- C25H20Cl4O8S4Si (I-4, tetragonal): r2SCAN+rVV10 atomic volume 11.9 A^3/atom